CaMgO4 (P21/c); DFT-PBEsol (remark: doubtful); mean electron effective mass 2.37 electron masses